Computed values

crystal	symmetry	theory	ΔEf [eV per atom]
Na3Ru2O6	Cm	r²SCAN	-1.4
CaPdGa	Pnma	r²SCAN	-0.8